DFT results

| Formula | Symmetry | Case | Method | Remark | Result |
|---|---|---|---|---|---|
| cubic SiC | F-43m | shear plane (111), shear direction [-1-12], remaining stresses zero | r2SCAN meta-GGA | - | volume change (at 33.2% shear strain) 1.5 %; volume change (at 35% shear strain) 2.8 % |
| Si | Fd-3m | ordered alloy with B on 1 of 8 Si sites, cell formula Si7B, SG P-43m, charge 0, tensile axis [111], other σ_ij = 0 | r2SCAN meta-GGA | - | volume change (at 15% tensile strain) 9.2 %; volume change (at 17.5% tensile strain) 11.4 %; volume change (at 18.2% tensile strain) 12.1 %; volume change (at 18.8% tensile strain) 12.5 %; volume change (at 19.4% tensile strain) 13.1 % |
| AlN | P63mc | ordered alloy with Sc on 1 of 6 Al sites, wurtzite, charge-neutral Al5ScN6 supercell, space group P31m, uniaxial tension along [0001], other stress components relaxed | r2SCAN meta-GGA | - | volume change (at 15% tensile strain) 10.1 %; volume change (at 16% tensile strain) 11.0 %; volume change (at 17.5% tensile strain) 12.5 % |
| cubic InP | F-43m | under uniaxial strain perpendicular to (100), in-plane lattice parameters fixed | r2SCAN meta-GGA | - | volume change (at 18% tensile strain) 18.0 %; volume change (at 21% tensile strain) 21.0 %; volume change (at 24% tensile strain) 24.0 %; volume change (at 27% tensile strain) 27.0 %; volume change (at 30% tensile strain) 30.0 %; volume change (at 33% tensile strain) 33.0 % |
| cubic RuAl | Pm-3m | isotropic in-plane tensile strain, (100) orientation, out-of-plane lattice spacing optimized | r2SCAN meta-GGA | run without spin, though a magnetic state lies lower at the highest stress | volume change (at 0.8% biaxial strain) 0.9 %; volume change (at 2% biaxial strain) 2.2 %; volume change (at 4% biaxial strain) 4.7 %; volume change (at 6% biaxial strain) 7.4 %; volume change (at 8% biaxial strain) 10.2 %; volume change (at 10% biaxial strain) 13.2 % |
| GaAs | F-43m | under a constant hydrostatic tension of 2 GPa, in shear on (111) along [11-2], other stresses relaxed, stress and strain counted from the hydrostatic state | r2SCAN meta-GGA | - | volume change (at 1.4% shear strain) 0.0 %; volume change (at 3.5% shear strain) 0.0 %; volume change (at 7% shear strain) -0.1 %; volume change (at 10.5% shear strain) -0.2 %; volume change (at 14% shear strain) -0.3 %; volume change (at 17.5% shear strain) -0.4 % |
| cubic Mo | Im-3m | shear plane (112), shear direction [-1-11], constant isotropic confining pressure 4 GPa, all other stresses relaxed, stress and strain zeroed after pressurization | r2SCAN meta-GGA | - | volume change (at 19.2% shear strain) 1.2 %; volume change (at 21% shear strain) 1.4 % |
| hexagonal MoP | P-6m2 | WC-type phase, stretched in the [10-10] direction under uniaxial stress conditions | r2SCAN meta-GGA | - | volume change (at 1% tensile strain) 0.5 %; volume change (at 2.5% tensile strain) 1.3 %; volume change (at 5% tensile strain) 2.7 %; volume change (at 7.5% tensile strain) 4.0 %; volume change (at 10% tensile strain) 5.3 %; volume change (at 12.5% tensile strain) 6.6 % |
| cubic CdTe | F-43m | shear plane (111), shear direction [1-10], remaining stresses zero | r2SCAN meta-GGA | - | volume change (at 1.4% shear strain) 0.0 %; volume change (at 3.5% shear strain) 0.0 %; volume change (at 7% shear strain) -0.2 %; volume change (at 10.5% shear strain) -0.4 %; volume change (at 14% shear strain) -0.7 %; volume change (at 17.5% shear strain) -1.2 % |
| Rh | Fm-3m | under a constant hydrostatic pressure of 8 GPa, in shear on (111) along [11-2], other stresses relaxed, stress and strain counted from the hydrostatic state | r2SCAN meta-GGA | - | volume change (at 1.4% shear strain) 0.0 %; volume change (at 3.5% shear strain) 0.1 %; volume change (at 7% shear strain) 0.2 %; volume change (at 10.5% shear strain) 0.5 %; volume change (at 12.2% shear strain) 0.6 %; volume change (at 14% shear strain) 0.8 % |
| cubic CoSi2 | Fm-3m | fluorite structure, [111] tension at a constant hydrostatic pressure of 8 GPa, other stress components relaxed, stress and strain relative to the hydrostatic state | r2SCAN meta-GGA | - | volume change (at 1% tensile strain) 0.4 %; volume change (at 2.5% tensile strain) 1.0 %; volume change (at 5% tensile strain) 1.9 %; volume change (at 7.5% tensile strain) 2.6 %; volume change (at 8.8% tensile strain) 2.9 %; volume change (at 9.4% tensile strain) 3.1 % |
| W | Im-3m | in biaxial tension in (100), equal strains in the plane, free along its normal | r2SCAN meta-GGA | - | volume change (at 0.8% biaxial strain) 1.0 %; volume change (at 2% biaxial strain) 2.6 %; volume change (at 4% biaxial strain) 5.3 %; volume change (at 6% biaxial strain) 7.9 %; volume change (at 8% biaxial strain) 10.2 %; volume change (at 9% biaxial strain) 11.1 % |
| cubic MgO | Fm-3m | shear plane (001), shear direction [110], remaining stresses zero | r2SCAN meta-GGA | - | volume change (at 1.4% shear strain) 0.0 %; volume change (at 3.5% shear strain) 0.0 %; volume change (at 7% shear strain) 0.0 %; volume change (at 10.5% shear strain) 0.1 %; volume change (at 14% shear strain) 0.3 %; volume change (at 17.5% shear strain) 0.6 % |
| rhombohedral LiTaO3 | R3c | LiNbO3 structure, under uniaxial compressive stress along [10-10] | r2SCAN meta-GGA | - | volume change (at 0.8% compressive strain) -0.5 %; volume change (at 2% compressive strain) -1.2 %; volume change (at 4% compressive strain) -2.4 %; volume change (at 6% compressive strain) -3.5 %; volume change (at 8% compressive strain) -4.6 %; volume change (at 10% compressive strain) -5.8 % |
| Au | Fm-3m | in shear on (001) along [100], other stresses relaxed | r2SCAN meta-GGA | - | volume change (at 1.4% shear strain) 0.0 %; volume change (at 3.5% shear strain) 0.1 %; volume change (at 4.4% shear strain) 0.1 %; volume change (at 5.2% shear strain) 0.2 %; volume change (at 5.9% shear strain) 0.2 %; volume change (at 6.5% shear strain) 0.3 % |
| hexagonal ZnO | P63mc | wurtzite phase, under pure shear stress on the (11-20) plane in the [0001] direction | r2SCAN meta-GGA | past the first instability in r2SCAN | volume change (at 28% shear strain) -3.8 %; volume change (at 29.4% shear strain) -4.3 %; volume change (at 31.5% shear strain) -5.2 %; volume change (at 35% shear strain) -9.9 % |
| tetragonal ZrO2 | P42/nmc | tetragonal structure, in shear on (010) along [100], other stresses relaxed | r2SCAN meta-GGA | past the first instability in r2SCAN | volume change (at 10.5% shear strain) 0.9 %; volume change (at 14% shear strain) 1.7 %; volume change (at 17.5% shear strain) 2.9 %; volume change (at 19.5% shear strain) 4.2 %; volume change (at 21% shear strain) 5.6 %; volume change (at 21.9% shear strain) 6.8 % |
| Ir | Fm-3m | in biaxial tension in (100), equal strains in the plane, free along its normal | r2SCAN meta-GGA | past the first instability in r2SCAN | volume change (at 8% biaxial strain) 9.4 %; volume change (at 10% biaxial strain) 11.2 %; volume change (at 11.2% biaxial strain) 12.0 %; volume change (at 12% biaxial strain) 12.5 %; volume change (at 12.5% biaxial strain) 12.4 %; volume change (at 13% biaxial strain) 12.3 % |
| GaN | P63mc | ordered alloy with Si on 1 of 8 N sites, wurtzite structure, neutral Ga8N7Si cell of symmetry P3m1, in tension along [0001], other stresses relaxed | r2SCAN meta-GGA | - | volume change (at 10% tensile strain) 6.9 %; volume change (at 10.3% tensile strain) 7.1 %; volume change (at 12.5% tensile strain) 9.9 % |
| cubic Ta | Im-3m | under uniaxial strain perpendicular to (100), in-plane lattice parameters fixed | r2SCAN meta-GGA | - | volume change (at 18% tensile strain) 18.0 % |
| hexagonal Si3N4 | P63/m | β-Si3N4 structure, uniaxial compression along [0001], all other stress components relaxed | r2SCAN meta-GGA | past the first instability in r2SCAN | volume change (at 12% compressive strain) -8.5 %; volume change (at 14% compressive strain) -10.0 %; volume change (at 16% compressive strain) -11.7 %; volume change (at 18% compressive strain) -13.2 %; volume change (at 20% compressive strain) -15.1 %; volume change (at 22% compressive strain) -16.6 % |
| tetragonal MoSi2 | I4/mmm | C11b phase, under uniaxial compressive stress along [001] | r2SCAN meta-GGA | past the first instability in r2SCAN | volume change (at 30% compressive strain) -13.3 % |
| Ge | Fd-3m | ordered alloy with Pb on 1 of 16 Ge sites, cell formula Ge15Pb, SG F-43m, charge 0, tensile axis [111], other σ_ij = 0 | r2SCAN meta-GGA | - | volume change (at 1% tensile strain) 0.7 %; volume change (at 2.5% tensile strain) 1.7 %; volume change (at 5% tensile strain) 3.6 %; volume change (at 7.5% tensile strain) 5.5 %; volume change (at 10% tensile strain) 7.6 %; volume change (at 12.5% tensile strain) 9.6 % |
| TaN | P-6m2 | WC-type structure, under a constant hydrostatic pressure of 4 GPa, in tension along [2-1-10], other stresses relaxed, stress and strain counted from the hydrostatic state | r2SCAN meta-GGA | - | volume change (at 15% tensile strain) 8.5 %; volume change (at 17.5% tensile strain) 9.8 %; volume change (at 20% tensile strain) 11.0 %; volume change (at 22.5% tensile strain) 11.8 %; volume change (at 25% tensile strain) 12.2 %; volume change (at 27.5% tensile strain) 12.1 % |
| Ru | P63/mmc | in compression along [0001], other stresses relaxed | r2SCAN meta-GGA | - | volume change (at 12% compressive strain) -2.5 %; volume change (at 14% compressive strain) -1.6 %; volume change (at 16% compressive strain) -0.1 %; volume change (at 18% compressive strain) 3.4 % |
| cubic Al | Fm-3m | constant hydrostatic P = 8 GPa, tension ∥ [111], other σ_ij relaxed, σ and ε referenced to the state under P alone | r2SCAN meta-GGA | past the first instability in r2SCAN | volume change (at 35% tensile strain) 24.3 % |
| rhombohedral LiNbO3 | R3c | LiNbO3-type, equibiaxial tensile strain in the (0001) plane, relaxed along the plane normal | r2SCAN meta-GGA | - | volume change (at 0.8% biaxial strain) 1.2 %; volume change (at 2% biaxial strain) 3.0 %; volume change (at 4% biaxial strain) 6.1 % |
| cubic AlAs | F-43m | [111] tensile deformation with full transverse and shear relaxation | r2SCAN meta-GGA | - | volume change (at 15% tensile strain) 11.1 %; volume change (at 17.5% tensile strain) 13.5 %; volume change (at 18.8% tensile strain) 14.7 %; volume change (at 20% tensile strain) 16.0 % |
| cubic NiAl | Pm-3m | [100] tensile deformation with full transverse and shear relaxation | r2SCAN meta-GGA | - | volume change (at 30% tensile strain) 6.3 %; volume change (at 32.5% tensile strain) 7.5 %; volume change (at 35% tensile strain) 8.9 %; volume change (at 37.5% tensile strain) 10.3 % |
| C | Fd-3m | ordered alloy with N on 1 of 16 C sites, neutral C15N cell of symmetry R3m, in shear on (111) along [11-2], other stresses relaxed | r2SCAN meta-GGA | the cell distorts with no load, and only one orientation of that was followed | volume change (at 9.6% shear strain) -0.4 % |
| hexagonal WC | P-6m2 | WC-type crystal, [-12-10] shear loading on (10-10), cell otherwise free to relax | r2SCAN meta-GGA | - | volume change (at 21% shear strain) 1.3 %; volume change (at 24.5% shear strain) 1.6 %; volume change (at 28% shear strain) 1.8 %; volume change (at 31.5% shear strain) 1.8 % |
| InAs | F-43m | in tension along [110], other stresses relaxed | r2SCAN meta-GGA | - | volume change (at 1% tensile strain) 0.4 %; volume change (at 2.5% tensile strain) 1.0 %; volume change (at 5% tensile strain) 2.0 %; volume change (at 7.5% tensile strain) 2.9 %; volume change (at 10% tensile strain) 3.7 %; volume change (at 12.5% tensile strain) 4.3 % |